1. SrPbSn₂Se₄ (space group P2/m): r²SCAN+rVV10 shifted to the HSE06 gap refractive index at long wavelengths 3.85, electronic permittivity 14.8, refractive index at 589 nm 4.53, birefringence at long wavelengths 0.088, birefringence at 589 nm 0.369, onset of direct absorption at 1 per μm 0.82 eV
2. RbSb(CO3)2 (space group C2/c): r²SCAN shifted to the HSE06 gap refractive index at long wavelengths 1.68, electronic permittivity 2.83, refractive index at 589 nm 1.71, birefringence at long wavelengths 0.099, birefringence at 589 nm 0.102, Abbe number 38
3. Ba₂InMoO₆ (space group I4/mmm): r²SCAN+U shifted to the HSE06 gap refractive index at long wavelengths 2.19, electronic permittivity 4.78, refractive index at 589 nm 2.25, birefringence at long wavelengths 0.078, birefringence at 589 nm 0.113, onset of direct absorption at 1 per μm 3.28 eV
4. CsNaTeCl6 (space group P312): r²SCAN+rVV10 shifted to the HSE06 gap refractive index at long wavelengths 1.84, electronic permittivity 3.38, refractive index at 589 nm 1.92, birefringence at long wavelengths 0.005, birefringence at 589 nm 0.002, Abbe number 13
5. InGaUBr₆ (space group P3̄1c): r²SCAN+U shifted to the HSE06 gap refractive index at long wavelengths 1.98, electronic permittivity 3.91, refractive index at 589 nm 2.09, birefringence at long wavelengths 0.058, birefringence at 589 nm 0.081, onset of direct absorption at 1 per μm 2.41 eV
6. Li₂PuSbS₄ (space group P2/m): r²SCAN shifted to the HSE06 gap refractive index at long wavelengths 2.76, electronic permittivity 7.59, refractive index at 589 nm 3.02, birefringence at long wavelengths 0.243, birefringence at 589 nm 0.302, onset of direct absorption at 1 per μm 2.03 eV
7. K₆O₂S (space group C2/m): r²SCAN+rVV10 shifted to the HSE06 gap refractive index at long wavelengths 1.71, electronic permittivity 2.93, refractive index at 589 nm 1.93, birefringence at long wavelengths 0.018, birefringence at 589 nm 0.069, onset of direct absorption at 1 per μm 1.98 eV
8. BaSrAs2 (space group P-62m): r²SCAN+rVV10 shifted to the HSE06 gap refractive index at long wavelengths 2.77, electronic permittivity 7.66, refractive index at 589 nm 3.53, birefringence at long wavelengths 0.641, birefringence at 589 nm 1.668, onset of direct absorption at 1 per μm 1.72 eV
9. C12H12F3NO3S (space group P1): r²SCAN+rVV10 shifted to the HSE06 gap refractive index at long wavelengths 1.68, electronic permittivity 2.83, refractive index at 589 nm 1.71, birefringence at long wavelengths 0.177, birefringence at 589 nm 0.195, Abbe number 31
10. CsKFe4S6 (space group Amm2): r²SCAN shifted to the HSE06 gap refractive index at long wavelengths 2.38, electronic permittivity 5.66, refractive index at 589 nm 2.70, birefringence at long wavelengths 0.431, birefringence at 589 nm 0.626, onset of direct absorption at 1 per μm 2.50 eV
11. C₁₃H₁₃NO (space group P1̄): r²SCAN+rVV10 shifted to the HSE06 gap refractive index at long wavelengths 1.80, electronic permittivity 3.22, refractive index at 589 nm 1.84, birefringence at long wavelengths 0.263, birefringence at 589 nm 0.298, Abbe number 23
12. LiGaSi₂O₆ (space group P2₁/c): r²SCAN shifted to the HSE06 gap refractive index at long wavelengths 1.67, electronic permittivity 2.79, refractive index at 589 nm 1.68, birefringence at long wavelengths 0.009, birefringence at 589 nm 0.009, Abbe number 76
13. CuGa₃P₂Se₂ (space group P4̄m2): r²SCAN shifted to the HSE06 gap refractive index at long wavelengths 2.89, electronic permittivity 8.33, refractive index at 589 nm 3.27, birefringence at long wavelengths 0.079, birefringence at 589 nm 0.144, onset of direct absorption at 1 per μm 1.66 eV
14. Ba₂Eu(AsO₄)₂ (space group R3̄m): r²SCAN shifted to the HSE06 gap refractive index at long wavelengths 1.77, electronic permittivity 3.15, refractive index at 589 nm 1.80, birefringence at long wavelengths 0.012, birefringence at 589 nm 0.012, onset of direct absorption at 1 per μm 3.64 eV
15. Sr2BiInO6 (space group Pn-3): r²SCAN shifted to the HSE06 gap refractive index at long wavelengths 2.10, electronic permittivity 4.41, refractive index at 589 nm 2.23, onset of direct absorption at 1 per μm 2.63 eV, computed onset above band gap 0.61 eV, onset of direct absorption at 10 per μm 3.02 eV
16. BaAg₂TiO₄ (space group I222): r²SCAN shifted to the HSE06 gap refractive index at long wavelengths 2.11, electronic permittivity 4.44, refractive index at 589 nm 2.18, birefringence at long wavelengths 0.022, birefringence at 589 nm 0.026, onset of direct absorption at 1 per μm 3.51 eV